r²SCAN predicts that LaIr2In5 (Immm, orthorhombic) has a calculated bandgap energy of 0.00 eV.
HSE06 gives Ca3BiP (Pmmn, orthorhombic) a calculated bandgap energy of 1.21 eV.
r²SCAN gives BaAg2HfF8 (P2/m, monoclinic) a F 2p electron count per atom (filled states) of 5.7 and a DOS-weighted average of E − E_VBM over occupied F 2p states of -4.13 eV.
r²SCAN predicts that Mn2Pt8Zn (C2/m, monoclinic) has a calculated bandgap energy of 0.00 eV.
r²SCAN gives Na2Pt3O8 (C2/m, monoclinic) an unsigned on-site spin magnetic moment (Pt, w/ SOC) of 0.21 μ_B and a total spin moment M_spin with spin–orbit coupling (SOC) of 1.91 μB per formula unit.
r²SCAN gives Hf6FeRh5 (Cmmm, orthorhombic) an unsigned on-site spin magnetic moment (Fe, w/ SOC) of 1.99 μ_B.
r²SCAN predicts that Ca3Rh6Sn5 (Pmmn) has a density of states at the Fermi energy including spin-orbit interaction of 0.34 per eV per atom.
r²SCAN gives InHfF5 (P2_1/c, monoclinic) a NN Hf–F separation of 2.02 Å and a NN In–F separation of 2.57 Å.